First-principles data

crystal & system & functional & Ge partial atomic charge (IAO) [e] & summed intrinsic-atomic-orbital charge over the citrate ligand [e] & maximum hydrogen IAO charge [e] \\
\hline
[Ge(C6H5O7)]⁻(aq) & distorted trigonal pyramidal, singlet, ligand bound by 1 alcohol O and 2 carboxyl O, protonated at carboxyl O; ligand, in any protonation state: citrate & ωB97M-V/SMD//B3LYP-D4 with no outer waters & 0.91 & -1.91 & 0.393 \\